Calculated properties

Pb3SnSe4 [I4/mmm, no. 139], (100) surface plane, d_slab = 15.2 Å by LDA => computed Eg^dir 0.298 eV
Sc2S2Te [Immm, no. 71] by r2SCAN+SOC => computed Eg^dir 1.495 eV
Na2AgPO4 [I-42m, no. 121], (100) surface plane, d_slab = 4.8 Å by HSE => computed Eg^dir 4.432 eV
PdSnSe4 [C2/m, no. 12], atomically thin sheet, number of layers: 2 by HISS => computed Eg^dir 1.565 eV
LiCdBO3 [P-1], (110) surface, 13.1 Å film by HSE => computed Eg^dir 3.973 eV
Sr2ZrSnO6 [P21/c, no. 14], (010) surface plane, d_slab = 8.7 Å by HISS => computed Eg^dir 4.952 eV
MgGaAs [C2, no. 5], (100) surface plane, d_slab = 7.4 Å by r²SCAN => computed Eg^dir 0.382 eV
K2HSBr [P21/m, no. 11] by HSE => computed Eg^dir 4.549 eV
HfTiS4 [P21, no. 4], (100) surface plane, d_slab = 11.6 Å by HSE12 => computed Eg^dir 1.591 eV
Cd2Zn3S5 [Cm, no. 8] by HSE => computed Eg^dir 2.636 eV
Cd2ZnTe3 [C2] by HISS+SOC => computed Eg^dir 1.670 eV
Mg2Zn2Se3Te [Cm, no. 8], (010) surface plane, d_slab = 8.3 Å by HISS => computed Eg^dir 3.558 eV